First-principles data

compound	system	method	remark	result
Ir_2 supported on CH₃-passivated Si(111), every top-layer Si atom capped by a single CH₃	most favorable adsorption geometry found, cluster unreacted with the surface	r2SCAN+rVV10	this method missed its lab check; may include a change of the surface itself; an atom lies within the surface; includes the cost of raising sunken adatoms to the surface; rests on an intact structure that is metastable against reacting with the surface	binding energy per atom relative to isolated adatoms (positive = bound) -1.23 eV; E_(N−1) + E_1 − E_N (adsorbed clusters and isolated adatom) -2.46 eV
Cu_6 cluster on the clean α-Al₂O₃(0001) surface	most favorable adsorption geometry found, cluster unreacted with the surface	rev-vdW-DF2	the same calculation in r2SCAN+rVV10 missed its lab check; the flat form isn't level	binding energy per atom relative to isolated adatoms (positive = bound) 1.51 eV; E_(N−1) + E_1 − E_N (adsorbed clusters and isolated adatom) 2.44 eV; energy per atom relative to the bulk metal 1.03 eV; binding energy per atom relative to free atoms (positive = bound) 2.57 eV; energy cost of dividing into two surface-bound clusters with 4 and 2 atoms 1.89 eV; energy cost of dividing into two surface-bound clusters with 3 and 3 atoms 2.56 eV